{"formula": "tetragonal Li2InGaS4", "sg": "I-42m, #121", "xc": "r2SCAN", "median photon energy of the optical transitions [eV]": 6.969}
{"formula": "monoclinic Cs2NbBr6", "sg": "C2/m, #12", "xc": "PBEsol+DMFT", "largest persistent d-electron local moment in the paramagnet [μB]": 0.951, "largest instantaneous d-electron local moment [μB]": 1.665}
{"formula": "orthorhombic La2MnO4", "sg": "Cmce, #64", "case": "on the lattice of La2CuO4", "xc": "LDA", "net spin moment [μB per atom]": 0.54}
{"formula": "hexagonal CsRbNaAs", "sg": "P63mc, #186", "case": "at 4 GPa", "xc": "HSE06", "calculated band gap Eg [eV]": 1.22}
{"formula": "orthorhombic PtPdNi5", "sg": "Imm2, #44", "xc": "EAM (force field)", "V/N [Å³/atom]": 12.0}
{"formula": "Zr3S2Te2Se2", "sg": "P1", "case": "P1 order with 53% unlike pairs", "xc": "rev-vdW-DF2", "calculated band gap Eg [eV]": 0.00}
{"formula": "Zr3Se2Te4", "sg": "P-3m1", "xc": "vdW-DF3-opt1", "formation energy [eV atom⁻¹]": -1.05}
{"formula": "tetragonal CaPdSi2Ge", "sg": "I4mm, #107", "xc": "r2SCAN+rVV10+SOC", "formation energy [eV atom⁻¹]": -0.51}